Calculated properties

1. Cs₂SiF₆ in Fm-3m: GW (G0W0 from PBEsol) computed band-gap energy 11.07 eV
2. AlGa₂P₂N in P3m1: PBE0 computed band-gap energy 0.52 eV